Simulation summary

Compound & Space group & Case & Functional & Result \\
\hline
La$_{4}$Y$_{3}$AlO$_{12}$ & P-1 & +1.2% biaxial strain in the (100) plane & r²SCAN & d$_{max}$ from Al to its first coordination shell 2.053 angstrom; ε$_{zz}$ (z normal to the (100) plane) -1.096 % \\
HfTiPd$_{2}$Ni$_{2}$Al$_{2}$ & Pmn2$_{1}$ & - & r²SCAN & d$_{max}$ from Al to its first coordination shell 3.094 angstrom \\
Cr4Al11 & P-1 & +1.2% uniaxial strain along [100] & GGA-PBEsol & d$_{max}$ from Al to its first coordination shell 3.250 angstrom; mean transverse normal strain -0.202 % \\
C6H18AlCl3N2 & Pnma, no. 62 & +2% uniaxial deformation along [100] & HSE06+D3 & d$_{max}$ from Al to its first coordination shell 2.185 angstrom; mean transverse normal strain -0.648 % \\
In$_{4}$AlP$_{4}$Sb & Imm2 & -3% biaxial strain in the (001) plane & r²SCAN & d$_{max}$ from Al to its first coordination shell 2.401 angstrom; ε$_{zz}$ (z normal to the (001) plane) 3.186 % \\
Ni$_{4}$Ru$_{3}$Al & Pmmm & +1.5% biaxial strain in the (001) plane & r²SCAN & d$_{max}$ from Al to its first coordination shell 2.611 angstrom; ε$_{zz}$ (z normal to the (001) plane) -1.847 % \\
In$_{4}$AlN$_{3}$As$_{2}$ & Cm & -2% uniaxial strain along [010] & r²SCAN & d$_{max}$ from Al to its first coordination shell 2.018 angstrom; mean transverse normal strain 0.719 % \\
Ru$_{3}$Pd$_{3}$Al$_{5}$Sn & Cmm2 & -0.5% biaxial strain in the (001) plane & r²SCAN & d$_{max}$ from Al to its first coordination shell 3.232 angstrom; ε$_{zz}$ (z normal to the (001) plane) 0.440 % \\
LaYAl$_{2}$O$_{6}$ & Imm2 & - & r²SCAN & d$_{max}$ from Al to its first coordination shell 1.923 angstrom \\
ordered ZnGa$_{0.5}$Al$_{0.5}$ & C2/m & -1.2% biaxial strain in the (001) plane & r²SCAN & d$_{max}$ from Al to its first coordination shell 2.853 angstrom; ε$_{zz}$ (z normal to the (001) plane) 0.877 % \\
In$_{3}$Al$_{3}$Se$_{2}$Te$_{4}$ & Cm & +0.5% biaxial strain in the (001) plane & HSE06+D3 & d$_{max}$ from Al to its first coordination shell 2.726 angstrom; ε$_{zz}$ (z normal to the (001) plane) -0.173 % \\
Al6N3P2As & Pmm2 & at 4 GPa & r²SCAN & d$_{max}$ from Al to its first coordination shell 2.361 angstrom; volume change -3.165 % \\